- As1 P1 Pd1 in No. 2: r²SCAN, on the structure from r²SCAN+rVV10, of the electrons alone, at long wavelengths index of refraction computed with r²SCAN 4.486, Δn (r2SCAN) 0.717
- Na2 S4 Sn1 Sr1 in No. 121: r2SCAN (remark: without LO-TO splitting) maximum zone-center phonon frequency (no LO-TO splitting) 348 cm-1
- O3 Sb2 in No. 11: r²SCAN with spin-orbit coupling valence-band-edge spin splitting calculated with r²SCAN 0.000 meV, r2SCAN Rashba coefficient α$_{R}$ at the valence band maximum 0.00 eV Å, r2SCAN spin splitting at the conduction band minimum 0.000 meV, α$_{R}$ (CBM, r2SCAN) 0.00 eV Å, r2SCAN VBM valley splitting 0.000 meV
- CsCl-type TlI in Pm-3m: r²SCAN+rVV10 enthalpy of formation -0.71 eV/atom; vs experiment: TlI (Cmcm): formation enthalpy -29.6 kcal/mol (single crystal, 298 K)
- Rb2Hg3Sn2F12 in C2/m: r²SCAN+rVV10 atomic volume 17.9 Å³/atom
- C2 Ga2 Hf1 Nb3 in No. 156: r2SCAN enthalpy of formation -0.67 eV/atom
- tetragonal TiSnO3 in P4mm: r²SCAN+rVV10 atomic volume 12.9 Å³/atom
- Na1 Pt2 Sr1 in No. 187: r²SCAN+rVV10 largest principal plasma frequency 8.02 eV, ω$_{p}$,max/ω$_{p}$,mid 8.2
- As1 K2 S3 Tl1 in No. 198: r²SCAN+rVV10 ρ 3.85 g cm⁻³, decomposition energy (negative if stable) 18 meV per atom, cohesive energy 3.22 eV/atom
- K1 Pb2 in No. 74: PBEsol net spin moment 0.00 Bohr magnetons per atom
- Au2 F6 Th1 in No. 189: r2SCAN theoretical direct gap E$_{g}$^dir 0.99 eV
- Cd1 Ga1 Li1 in No. 194: r2SCAN atomic volume 18.6 Å³/atom